Calculated properties

Calculations on H-passivated 4H-SiC(000-1), one H on each outermost C, after 1.0 HCl per nm² have been taken up (0.98 nm² slab cell) with r2SCAN+rVV10 (remark: a rebuilt layer, which a real surface needn't reach; on the hexagonally stacked one of this polytype's two terraces) yield an average Bader charge on added H atoms coordinated to 1 C of -0.05 e and a mean H-C bond length for added H bonded to 1 C of 1.088 angstrom. Calculations on α-quartz SiO2(10-10) with 7.6 vicinal silanols per nm², after replacing 7.6 OH per nm² by Cl (1.31 nm² slab cell) with r2SCAN+rVV10 yield an average Bader charge on added Cl atoms coordinated to 1 Si of -0.78 e and a mean Cl-Si bond length for added Cl bonded to 1 Si of 2.016 angstrom. With r2SCAN+rVV10, we obtain for clean CoSi2(111) (Si-Co-Si trilayer at the surface) after uptake of 3.6 I/nm² (1.10 nm² slab cell) a mean net Bader charge of added I with 1 Co and 1 Si neighbors of -0.30 e, a mean length of the I–Co bonds of added I bonded to 1 Co and 1 Si of 2.635 angstrom and a mean r_I–Si for added I bound to 1 Co and 1 Si of 2.655 angstrom. With r2SCAN+rVV10, we obtain for a rearranged form of bare monoclinic ZrO2(001), after replacing 5.6 O per nm² by 2 Br each (1.07 nm² cell) (remark: a rebuilt layer, which a real surface needn't reach) an average Bader charge on added Br atoms coordinated to 2 Zr of -0.61 e and a mean Br-Zr bond length for added Br bonded to 2 Zr of 2.746 angstrom.